Computed values

PET-OMat-S (machine-learned potential) gives Cd$_{2}$NiC$_{10}$N$_{4}$O$_{8}$H$_{14}$Cl$_{4}$ [P$\bar{1}$] a lowest optical-branch frequency at the BZ center (negative for an imaginary mode) of 48.12 cm-1.
HSE06 gives NaAl$_{2}$S$_{3}$I [Cm] (lattice parameters set to AgAl$_{2}$S$_{3}$I values) (remark: doubtful) a harmonic mean of the directional hole effective masses of 0.745 m_e.
PBEsol predicts that NbCo$_{8}$ [I4/mmm] has an average DOS within approximately ±0.2 eV of the Fermi level of 1.105 states/eV per atom, a spin polarization near E$_{F}$ of -64.78 % and a largest on-site spin moment of 1.450 Bohr magnetons.
PET-OMat-S (machine-learned potential) predicts that Pt$_{2}$Ni$_{3}$AgAl$_{6}$ [Amm2] (remark: without LO-TO splitting) has a highest Γ-point phonon frequency of 357 cm-1.